First-principles data

Compound, Symmetry, Method, Electronic permittivity, Lowest optical vibration at Γ [cm⁻¹], "Highest vibration at Γ, with the longitudinal shift [cm⁻¹]", Mean frequency of the polar vibrations [cm⁻¹]
calcium zirconium hexafluoride (CaZrF6), P42/m, PBEsol, 2.56, 34, 631, 80